Computed values

Within DFT-r2SCAN, Mn₉N₁₇Zn₉ [P3m1, No. 156] is found to have a bulk modulus of 197 GPa.
Within DFT-r2SCAN, the GaIn₃Pd₃Rh (201) surface [P4/nmm, No. 129] is found to have a work function of 4.55 eV.
Within evGW0, InP₂Tl [I-42d, No. 122] is found to have a calculated band gap of 0.33 eV.
K2Pt3S4 [Fmmm] was studied in DFT-r2SCAN, where its volume equals 24.0 Å³/atom.
Within DFT-r2SCAN, Ir₆O [P-3m1, No. 164] is found to have a magnetic moment of 0.00 μB/atom.
Within DFT-r2SCAN, CoFe₁₀Zn [P4/mmm, No. 123] is found to have a density of 8.01 g/cm³, an energy above competing phases of 16 meV/atom, a cohesive energy of 4.44 eV/atom and a states at Fermi level of 0.56 per eV per atom.
LiN₃ [C2/m, No. 12] was studied in DFT-r2SCAN, where its hole self-trapping energy equals 0.58 eV and its depth of the self-trapped hole's level equals 1.89 eV.
Within DFT-r2SCAN, Ge₂₄O₇₂PbSi₁₁ [P1, No. 1] is found to have a volume of 15.2 Å³/atom.
FeAs3 [P21/c] was studied in DFT-r2SCAN, where its density equals 6.81 g/cm³, its energy above competing phases equals 46 meV/atom and its cohesive energy equals 3.37 eV/atom.
Within DFT-r2SCAN, the IrOsY (100) surface [Amm2, No. 38] is found to have a surface energy of 2.14 J/m2.
Hᵢ in Al₂CoCu [Fm-3m, No. 225] was studied in DFT-r2SCAN, where its change of the cell's net moment with one H atom added equals 0.47 μB.
Within r2SCAN+rVV10, CaF₄Hg [P4/mmm, No. 123] is found to have a calculated band gap of 3.04 eV.